At the harmonic transition-state theory on r²SCAN+rVV10//rev-vdW-DF2 level, the reaction Mo(N(CH3)2)4* + H* → Mo(N(CH3)2)3* + HN(CH3)2* on Mo(110) precovered with 4.6 H per nm² (surface cell area 1.75 nm²) (remark: the same calculation in rev-vdW-DF2 missed its lab check on clean surfaces' barriers; may be too fast, as any rise to the separated fragments isn't counted) shows a log10 of the forward rate constant in s⁻¹ (200 °C, per site at unit coverages) of -1.5, a log10 of the forward rate constant in s⁻¹ (300 °C, per site at unit coverages) of 1.1 and a log10 of the forward rate constant in s⁻¹ (400 °C, per site at unit coverages) of 2.8.

According to DFT (PBEsol), w-Al0.67Sc0.33N:(Si,C) with Si substituting 2.08% of cations and C substituting 2.08% of anions (σ = 0, single SQS configuration, Al31Sc16SiCN47) has a static permittivity perpendicular to c (at fixed strain) of 10.11 and a static permittivity along c (at fixed strain) of 14.42.

At the CCSD(T)//ωB97X-D3(BJ) level, the gas-phase ligand-exchange reaction VCl4 + Al(CH3)3 → V(CH3)Cl3 + Al(CH3)2Cl (remark: not checked against measurements) shows a reaction enthalpy at 298 K of -51.0 kJ/mol.

According to r2SCAN meta-GGA, the Σ65 (740)[001] symmetric tilt grain boundary in diamond-cubic Si has a shortest Si-Si distance of 2.29 Å.

At the ωB97M-V/SMD//B3LYP-D4 level, Si(CH3)(OH)2–OH + F⁻(aq) (Si–O cleavage, low-k OSG cluster model) (associative pathway, 3 additional explicit waters, etchant concentration 1 mol/L) (remark: this method missed its lab check) shows an electronic energy of the reactant complex relative to the separated reactants of -61.2 kJ/mol, an electronic energy of the first transition state relative to the separated reactants (Si-F forms) of -13.6 kJ/mol, an electronic energy of the intermediate relative to the separated reactants (adduct) of -30.3 kJ/mol, an electronic energy of the second transition state relative to the separated reactants (Si-O breaks and H transfer) of 9.7 kJ/mol and an electronic energy of the product complex relative to the separated reactants of -38.8 kJ/mol.

At the DFT (PBEsol) level, rutile TiO2 with 2 Ti replaced by Y and 1 oxygen vacancy in a supercell of 8 formula units (film orientation: (110), biaxial strain: -2%, space group: Cm, configuration: lowest in energy found) (remark: not checked against measurements; for one orientation of the dopants; its symmetry isn't settled) shows a strain energy relative to the stress-free cell of 34.1 meV per formula unit and a mean in-plane stress (positive if tensile) of -6.2 GPa.

According to HSE06 + transition-state theory with r²SCAN prefactors, an O vacancy in amorphous In-Zn oxide (In:Zn = 1:5) (150-atom sample no. 6) (remark: a learned potential made the glass; not checked against measurements) has an activation energy of the defect's diffusivity (charge +2, 100 to 400 °C) of 1.02 eV and a log10 of the diffusivity's Arrhenius prefactor in cm²/s (charge +2, 100 to 400 °C) of -2.4.

At the DD-PBE0 on HSE06 geometries level, the N interstitial (N_i) in InGaZnO4 (IGZO) in P2/m (Ga and Zn ordered in rows, charge +2, spin 1/2, about Cs symmetry, nucleus: Zn with 3 O at 1.94 to 1.96 Å, 2.99 Å from the atom with the most spin, mean of 2 alike) shows a quadrupole coupling eQVzz/h of ⁶⁷Zn of 36.4 MHz and a net spin on the atom (in its Voronoi cell) of 0.004 electrons.